DFT results

GaAl2PSb2 (Cm, monoclinic); PET-OMAD-S+D3(BJ) (machine-learned potential); elastic Debye temperature: 302.6 K